First-principles data

AuCuZn2 (Pmmn, orthorhombic), Mn substituting for Cu, sublattice concentration 1/8 by r²SCAN -> substitution energy E_sub -0.06 eV
LiNbO3-type MgTiO3 (R3c), Ge substituting for Ti, 1 in 8 by rMS-RPBEl (remark: doubtful: it includes the strain energy of another functional's geometry) -> substitution energy E_sub 4.47 eV
ordered Hf0.5Zr1.5S3 (C2/m, monoclinic), Te substituting for S (site 2 of 2), sublattice concentration 1/18 by r²SCAN (remark: doubtful: the cells may differ in a second way, such as a distortion that only some of them made, so their differences needn't come from the stated change) -> substitution energy E_sub 1.76 eV
NiSi2 (Fm-3m), Cr substituting for Ni, 1 in 16 by r²SCAN (remark: doubtful) -> substitution energy E_sub 0.67 eV
Sc3MnAl3Si2 (P31m, trigonal), Ge substituting for Si, sublattice concentration 1/6 by DFT-LDA (remark: not the ground state; doubtful: it includes the strain energy of another functional's geometry) -> substitution energy E_sub -0.12 eV
ZrWN2 (P-6m2, hexagonal), H substituting for N (next to 2 W and 3 Zr), sublattice concentration 1/16 by GGA-PBEsol -> substitution energy E_sub 1.30 eV
MgTi3Co4 (R-3m, rhombohedral), Ru substituting for Co (next to 6 Co, 1 Mg and 7 Ti), sublattice concentration 1/16 by MACE-MPA-0 (machine-learned potential) -> substitution energy E_sub -0.52 eV
Ti2Pd3 (C2/m, monoclinic), In substituting for Ti, sublattice concentration 1/12 by optB88-vdW (remark: doubtful: it includes the strain energy of another functional's geometry) -> substitution energy E_sub 0.26 eV
ordered Sn0.25Ge0.375Si0.375 (Amm2, orthorhombic), As substituting for Sn, sublattice concentration 1/8 by HSE (remark: doubtful: it includes the strain energy of another functional's geometry) -> substitution energy E_sub 0.46 eV
Sr2YAsO6 (R-3, rhombohedral), Si substituting for As, sublattice concentration 1/4 by r²SCAN -> substitution energy E_sub -2.16 eV
KAuC2 (P4/mmm, tetragonal), Hg substituting for Au, sublattice concentration 1/8 by GGA-PBEsol (remark: doubtful) -> substitution energy E_sub 1.13 eV
Ti3Pd5 (P4/mmm), W substituting for Pd (next to 5 Pd and 5 Ti), 1 in 20 by r2SCAN+D3(BJ) -> substitution energy E_sub 3.04 eV